Simulation summary

A 2D slab of VTaO<sub>5</sub> (P2<sub>1</sub>/m) (1 ML) was studied in DFT-HSE06, where its calculated minimum direct energy gap equals 3.738 eV.